Simulation summary

Calculations on PtCo2NiGe2 (space group #25) with r2SCAN meta-GGA yield a total magnetic moment per atom of 0.35 μ_B/atom.
With DFT-LDA, we obtain for Ti2CoGe (space group #216) a total magnetic moment per atom of 0.69 μ_B/atom.
With r2SCAN meta-GGA, we obtain for Ba2FeAuN (space group P4/mmm) a total magnetic moment per atom of 0.51 μ_B/atom.
Calculations on FePd2Cu (space group #123) (-1.5% axial strain in the [001] direction) with PBEsol+SOC yield a total magnetic moment per atom of 0.89 μ_B/atom.
With DFT (PBEsol), we obtain for V6ZnAu (space group #200) a total magnetic moment per atom of 0.21 μ_B/atom.
With DFT (PBEsol), we obtain for NiAu (space group P4/nmm) (at 4 GPa) a total magnetic moment per atom of 0.23 μ_B/atom.
With rMS-RPBEl, we obtain for Fe3Si (space group #225) (-1.2% axial strain in the [110] direction) a total magnetic moment per atom of 1.26 μ_B/atom. In experiments on unstrained Fe3Si (D0_3, Fm-3m), the saturation moment per atom is 1.27 μB (6.5 K, bulk, prepared at 800 C).
Calculations on Fe7Al2 (space group P-3m1) (at 3 GPa) with rev-vdW-DF2 yield a total magnetic moment per atom of 1.62 μ_B/atom.
With r2SCAN meta-GGA, we obtain for Nb4Co5Ir3 (space group #10) a total magnetic moment per atom of 0.70 μ_B/atom.
With SOGGA, we obtain for Mg5TiAl2 (space group C222) a total magnetic moment per atom of 0.12 μ_B/atom.
With MN15-L, we obtain for VSeBr (space group #11) (at a pressure of 6 GPa) a total magnetic moment per atom of 0.67 μ_B/atom.
With HSE06 hybrid DFT, we obtain for FeB-type MnB (space group #62) (+2% isotropic strain within the (100) plane) (remark: doubtful: it relaxed to a cell whose proportions differ from the given one's by over 8%) a total magnetic moment per atom of 1.59 μ_B/atom. Experimentally, unstrained MnB (FeB type, Pnma) has a saturation moment per atom of 0.915 μB.
Calculations on NbCoAg (space group #194) with DFT (PBEsol) yield a total magnetic moment per atom of 0.35 μ_B/atom.
With rVV10, we obtain for W2VS5Te (space group #8) a total magnetic moment per atom of 0.06 μ_B/atom.
Calculations on BaRuAsO6 (space group #149) with r2SCAN meta-GGA (remark: not the ground state) yield a total magnetic moment per atom of 0.33 μ_B/atom.
With r2SCAN meta-GGA, we obtain for Mn3HgS2Se2 (space group R3m) (remark: not the ground state) a total magnetic moment per atom of 1.88 μ_B/atom.
Calculations on Rb2MnCl4 (space group #139) with HISS yield a total magnetic moment per atom of 0.00 μ_B/atom.
With r2SCAN+SOC, we obtain for TiVPd8 (space group P4/m) a total magnetic moment per atom of 0.25 μ_B/atom.
With M06-SX, we obtain for HgMn3Se3Te (space group #156) (remark: not the ground state) a total magnetic moment per atom of 1.88 μ_B/atom.
Calculations on tau-MnAl (space group P4/mmm) with DFT-LDA (remark: doubtful: it relaxed to a cell whose proportions differ from the given one's by over 8%) yield a total magnetic moment per atom of 1.03 μ_B/atom.
With mBEEF, we obtain for Cs2NaFeCl6 double perovskite (space group Fm-3m) (+0.75% shear strain between [001] and [110]) a total magnetic moment per atom of 0.50 μ_B/atom.
Calculations on MnWV4 (space group F-43m) with r2SCAN meta-GGA yield a total magnetic moment per atom of 0.29 μ_B/atom.
With r2SCAN meta-GGA, we obtain for Fe8SbAs2P (space group Imm2) a total magnetic moment per atom of 1.82 μ_B/atom.
Calculations on BaFeSeO6 (space group #149) (at the lattice parameters of BaFeTeO6) with PBE0 (remark: doubtful) yield a total magnetic moment per atom of 0.22 μ_B/atom.